Crystal & Symmetry & Theory & Remark & ΔH$_{mix}$ relative to Ni$_4$GeSi$_3$ (Pm) and Co$_4$GeSi$_3$ (Pm) [meV per atom] \\
\hline
Co$_3$NiGeSi$_3$ & Pm & LDA & doubtful: the cell and its end members may not have kept one structure & -12.37 \\